optB88-vdW predicts that HfO₈SiZr₂ in I4̄2m has a harmonic mean of the directional hole effective masses of 2.012 m_e.
GLLB-SC predicts that HfO₆Sr₂Ti in I4/m (biaxially strained by +3.6% in the (001) plane) (remark: doubtful) has a harmonic mean of the directional hole effective masses of 1.903 m_e.
r2SCAN+rVV10 gives H₂O₄Se in P2₁2₁2₁ (under uniaxial strain of +1% in the [010] direction) (remark: doubtful) a harmonic mean of the directional hole effective masses of 4.384 m_e.
r2SCAN meta-GGA predicts that In2Al3BN6 in Cm (remark: doubtful) has a harmonic mean of the directional hole effective masses of 1.042 m_e.
DFT (PBE) gives KLaO₆Zr₂ in Pmma (biaxially strained by -0.75% in the (001) plane) (remark: doubtful) a harmonic mean of the directional hole effective masses of 2.568 m_e.
revPBE+D3(BJ) predicts that Al₃As₅Ga₂ in I4̄m2 (biaxially strained by +0.8% in the (001) plane) has a harmonic mean of the directional hole effective masses of 0.222 m_e, an E(ε) − E(0) of 1.003 meV atom⁻¹ and an average in-plane stress (tensile positive) of 0.889 GPa.
DFT-LDA predicts that CdMgO₈Zn₆ in Cm (biaxially strained by +1% in the (001) plane) has a harmonic mean of the directional hole effective masses of 0.497 m_e.
r2SCAN meta-GGA gives Al₂GaIn₂Sb₅ in Cm (biaxially strained by -3% in the (001) plane) a harmonic mean of the directional hole effective masses of 0.132 m_e, an E(ε) − E(0) of 16.84 meV atom⁻¹ and an average in-plane stress (tensile positive) of -2.920 GPa.
LDA (VWN) predicts that Sc₂SnTe₄ in R3̄m (remark: doubtful: the gap is so narrow that the bands may be inverted) has a harmonic mean of the directional hole effective masses of 0.374 m_e.
WC predicts that MgCd3Se4 in Amm2 (on the lattice of MgCd3S4) has a harmonic mean of the directional hole effective masses of 0.292 m_e.
r2SCAN+D3(BJ) predicts that Mo₄S₃Se₄Te in Cm (under uniaxial strain of +0.8% in the [010] direction) has a harmonic mean of the directional hole effective masses of 0.965 m_e, an E(ε) − E(0) of 0.649 meV atom⁻¹ and a uniaxial stress (tension positive) of 1.395 GPa.
WC predicts that MgNi₂O₃ in P3̄m1 has a harmonic mean of the directional hole effective masses of 1.389 m_e and a maximum atom-resolved spin moment of 1.541 μ_B.